First-principles data

rev-vdW-DF2 gives adsorbed CH3NHCH2C on Ni(111) a smallest bond length between C of the adsorbate and Ni of the surface of 1.83 Å, a smallest bond length between N of the adsorbate and Ni of the surface of 2.08 Å, a d(C–C) in the adsorbate of 1.50 Å and a d_max(C-N) within the adsorbate of 1.51 Å.

rev-vdW-DF2 gives CH2CHCH2NC* on the Ni-terminated δ-Ni2Si(100) surface (axes b < a < c) a smallest bond length between C of the adsorbate and Ni of the surface of 1.79 Å, a d_max(C-N) within the adsorbate of 1.43 Å and a d_max(C-C) within the adsorbate of 1.52 Å.

rev-vdW-DF2 gives CH3NC(CH3)NC adsorbed on Al/Ni-terminated NiAl(110) a smallest bond length between C of the adsorbate and Ni of the surface of 1.93 Å, a smallest bond length between C of the adsorbate and Al of the surface of 2.13 Å, a smallest bond length between N of the adsorbate and Al of the surface of 1.95 Å, a d_max(C-N) within the adsorbate of 1.46 Å and a d(C–C) in the adsorbate of 1.50 Å.